Calculated properties

Within DFT (PBEsol), Sc4SnAsTe2 in No. 10 is found to have an average DOS within approximately ±0.2 eV of the Fermi level of 0.381 states/eV per atom. Within DFT (r2SCAN), Co6InO8 in No. 225 is found to have a volume per atom of 12.1 Å³/atom.